formula; symmetry; case; method; remark; isotropic component of the aluminum-27 hyperfine interaction [MHz]; b(²⁷Al) = (A∥ − A_iso)/2 [MHz]
wurtzite AlN; P63mc, #186; Y_Al–N_i, charge +2, spin 1/2, about C1 symmetry, nucleus: Al with 5 N at 1.86 to 2.14 Å and 2 Al at 2.61 to 2.62 Å, 1.88 Å from the atom with the most spin; HSE06; the isotropic part lacks core polarization; 3.00; 3.97
α-Al2O3; R-3c; Hf on Al's site next to Mg on Al's site, charge -1, spin 1/2, about C3 symmetry, nucleus: Al with 6 O at 1.82 to 2.00 Å, 2.9 Å from the atom with the most spin, mean of 3 alike; HSE06; the isotropic part lacks core polarization; 13.2; 0.49